{"formula": "Rb2CaH4", "sg": "I4/mmm", "xc": "PBEsol+SOC", "calculated band gap [eV]": 3.11}
{"formula": "HfMoS2Te2", "sg": "P-6m2", "xc": "rev-vdW-DF2", "volume [Å³/atom]": 23.3}
{"formula": "Ti5Sn3", "sg": "P63/mcm", "xc": "DFT (LDA)", "remark": "doubtful: it includes the strain energy of another functional's geometry", "formation energy [eV/atom]": -0.41}
{"formula": "CsSrBi", "sg": "P4/nmm", "case": "at 3 GPa", "xc": "DD-RSH-CAM", "calculated band gap [eV]": 1.90}
{"formula": "BaSrNiSbO6", "sg": "F-43m", "case": "-1% biaxial strain in the (001) plane", "xc": "DFT (r2SCAN)", "density of states within about 0.2 eV of the Fermi level [states/eV per atom]": 0.164, "energy relative to the unstrained cell [meV/atom]": 2.459, "mean in-plane stress, positive in tension [GPa]": -3.010}
{"formula": "ordered InP0.5As0.5", "sg": "P-4m2", "xc": "GFN1-xTB (tight binding)", "remark": "without LO-TO splitting", "highest zone-center phonon [cm-1]": 326}
{"formula": "C7Cl9N", "sg": "Fdd2", "xc": "r²SCAN+D4", "formation energy [eV/atom]": -0.13}
{"formula": "V3Cr3Ge2", "sg": "R32", "xc": "DFT (r2SCAN)", "formation energy [eV/atom]": -0.21}
{"formula": "LuHf2NbO8", "sg": "I-4m2", "xc": "MACE-MPA-0+D3(BJ) (machine-learned potential)", "formation energy [eV/atom]": -3.21}
{"formula": "Hg3MgS4", "sg": "Amm2", "case": "+2.4% shear strain between [001] and [010]", "xc": "DFT-PBEsol", "energy relative to the unstrained cell [meV/atom]": 1.052, "shear stress [GPa]": 0.569}
{"formula": "ClF5", "sg": "Cmc21", "xc": "rev-vdW-DF2", "remark": "doubtful: two programs disagree under rev-vdW-DF2", "volume [Å³/atom]": 14.6}
{"formula": "Sc2NiCu2", "sg": "I4/mmm", "xc": "DFT (r2SCAN)", "formation energy [eV/atom]": -0.34}